First-principles data

| Compound | Space group | Case | Method | Result |
|---|---|---|---|---|
| Sr3Ir | Cmcm | wavelength: 800, thickness: 10 | r²SCAN | colour coordinate b* 5; C* (CIE L*C*h) 5; total solar absorptance of a smooth, flat surface 49 %; visible light transmission (VLT) at 10 nm film thickness 39 %; spectral bandwidth of optical hyperbolicity 0.00 eV; polarization-dependent reflectance difference (800 nm) 15 points |
| Ho2RuZn3 | R-3m | (02-21) surface | r²SCAN | work function 3.4 eV |
| Sb4As3 | #166 | - | r2SCAN+D4 | G-modulus 28 GPa; Young's modulus 67 GPa |
| Sc2Se | Pnma | - | r²SCAN | density 4.55 g/cm3; decomposition energy (negative if stable) 88 meV atom⁻¹; cohesive energy per atom 4.66 eV per atom; D(E_F) 0.62 per eV per atom |
| Sc3Ir4Al | Pmmm | - | r²SCAN | G-modulus 96 GPa; Young's modulus 247 GPa |
| Cu2Mg | #227 | - | G₀W₀@r2SCAN | inelastic lifetime τ of 2 eV electrons in the G0W0 approximation 9.8 fs; λ_IMFP of electrons at an energy of 2 eV (G0W0) 9.0 nm; λ_IMFP of electrons at an energy of 5 eV (G0W0) 2.46 nm; τ_h at 2 eV (G₀W₀) 9.9 fs; inelastic mean free path (IMFP) of 2 eV holes from G₀W₀ 1.7 nm |
| CaCN2 | #166 | - | derived from first-order quasi-harmonic phonons in HSE06 (with r2SCAN's k-mesh correction) | thermoelastic relaxation strength at room temperature (HSE06) 9.75 parts per thousand |
| ScAgS2 | #160 | - | r2SCAN's bands fitted to HSE06's (with spin-orbit coupling) | energy gap E_g of the band structure used, at the HSE06+SOC level 2.04 eV |